DFT results

Formula & Space group & System & Theory & Result \\
\hline
Au2Br6Ru & R-3, no. 148 & lattice parameters set to Ag2RuBr6 values & r2SCAN+rVV10 & lowest zone-centre optic mode frequency (negative when imaginary) -46.96 cm^-1 \\
AlAsIn2P2 & Cm, no. 8 & at 1 GPa & DFT-HSE06 & lowest zone-centre optic mode frequency (negative when imaginary) 47.58 cm^-1 \\
yttrium fluorosulfide & Pnma, no. 62 & - & DFT-PBEsol & lowest zone-centre optic mode frequency (negative when imaginary) 40.07 cm^-1; mean clamped-ion dielectric constant 4.611; long-wavelength index of refraction (isotropic average) 2.147 \\
Sc2TaNbSe8 & C2 & - & DFT-r2SCAN & lowest zone-centre optic mode frequency (negative when imaginary) 63.26 cm^-1 \\
Sr2CaRuSe6 & I4/m & - & DFT-r2SCAN & lowest zone-centre optic mode frequency (negative when imaginary) -84.04 cm^-1 \\
Sc3C2 & P-3m1 & at 5 GPa & MACE-MPA-0 (machine-learned potential) & lowest zone-centre optic mode frequency (negative when imaginary) 146.9 cm^-1 \\
sulfur dioxide & Pmc21, no. 26 & - & PET-MAD-S 1.6+D3(BJ) (machine-learned potential) & lowest zone-centre optic mode frequency (negative when imaginary) -70.44 cm^-1 \\
Mn8Pd & I4/mmm, no. 139 & lattice parameters set to PdNi8 values & DFT-PBEsol & lowest zone-centre optic mode frequency (negative when imaginary) 130.5 cm^-1 \\
Ag2AuSn & P3m1, no. 156 & - & DFT-r2SCAN & lowest zone-centre optic mode frequency (negative when imaginary) 31.22 cm^-1 \\
AuIn2Pd2 & P3m1, no. 156 & - & DFT-PBEsol & lowest zone-centre optic mode frequency (negative when imaginary) 69.96 cm^-1; phonon-limited basal-plane resistivity at room temperature 8.666 uOhm cm; ρ_c (phonon-limited, 300 K) 20.72 uOhm cm; electron-phonon mass enhancement parameter λ 0.390; mean free path of electrons at room temperature 10.73 nm \\
BeSTe2Zn2 & P63mc, no. 186 & +3% (11-20) biaxial strain, out-of-plane dimension fixed & DFT-r2SCAN & lowest zone-centre optic mode frequency (negative when imaginary) 31.28 cm^-1 \\
C4Cr2MoSi & P3m1, no. 156 & - & PET-OMat-S (machine-learned potential) & lowest zone-centre optic mode frequency (negative when imaginary) 68.70 cm^-1 \\